Within r2SCAN meta-GGA, Os2IrO6 (P42/mnm, #136) is found to have a V/N of 10.6 Å3/atom.
Within r²SCAN+rVV10, ordered In0.5Al0.5P(130) (Pmc21, #26) is found to have a γ_surf of 0.91 J m-2.
βII-FeLi2SiO4 was studied in r²SCAN+U, where its net magnetic moment μ equals 0.00 Bohr magnetons per atom.
Within r2SCAN meta-GGA, AuAgRaGeS4 (P21, #4) is found to have a density ρ of 5.93 g/cm³, a decomposition energy (negative if stable) of 1 meV per atom and an atomization energy per atom of 3.80 eV atom⁻¹.